Within PBE+D3(BJ), Pt5SSe7Te2 (space group Cm) is found to have a DOS near EF (about ±0.4 eV) of 0.287 states/eV per atom.
Within RPBE, rhombohedral Si2CGe(11-20) surface (space group R3m) (6.7 Å film) (remark: doubtful: the cells may differ in a second way, such as a distortion that only some of them made, so their differences needn't come from the stated change) is found to have a density of states at the Fermi energy of 0.303 states/eV per atom.
Within HSE06+D3(BJ), trigonal GaInPSb(11-20) surface (space group P3m1) (8.4 Å film) is found to have an IP of 5.34 eV.
The neutral Si self-interstitial (Si_i) in alpha-cristobalite SiO2 (24-atom cell, Si-rich) was studied in LDA, where its ΔEf equals 4.38 eV.
Within PBE+D3(BJ), a 2D sheet of monoclinic As2Sb2Se3Te3 (space group Cm) (2 layers) (remark: doubtful) is found to have an electron affinity of 4.19 eV.
As substituting for Se (As_Se) (site 3 of 4) in a sheet of tantalum chromium selenide Ta3CrSe8 (1 in 24) was studied in r2SCAN (remark: doubtful: it includes the strain energy of another functional's geometry), where its ΔE_sub equals 1.08 eV.
tetragonal zinc cadmium oxide ZnCdO2 (space group P-4m2) was studied in HSE06, where its computed bandgap equals 1.45 eV.
Ge substituting for Sb (next to 1 S) in a sheet of Sb4S3Te3 (1 in 8) was studied in PBE (remark: doubtful), where its total magnetic moment per cell equals 0.318 Bohr magnetons and its largest single-site spin moment (m_max) equals 0.033 Bohr magnetons.
Within PBE+D3(BJ), Sb substituting for Mo in MoWSe4 (space group P-3m1) (16.7% Sb) is found to have an a of 3.320 Å, a lattice parameter c of 25.43 Å, an average bond length at the dopant site (6 nearest neighbors) of 2.720 Å and a relative change in volume per atom of 2.302 %.
The (110) surface of β-Y2Si2O7 (space group C2/m) (10.8 Å film) was studied in HSE06@PBE, where its IP equals 7.63 eV.
Ti substituting for Nb (Ti_Nb) in Cr3Si-type PtNb3 (1 in 24) was studied in PBEsol, where its a equals 5.122 Å, its average bond length at the dopant site (14 nearest neighbors) equals 2.965 Å and its relative change in volume per atom equals -0.315 %.
Within PBEsol, hexagonal potassium mercury bismuth antimonide K2Hg2BiSb (space group P-6m2) is found to have an a of 4.880 Å and a lattice parameter c of 10.22 Å.